{"compound": "boron nitride", "space_group": "#194", "method": "r2SCAN meta-GGA", "electron effective mass [m_e]": 0.59}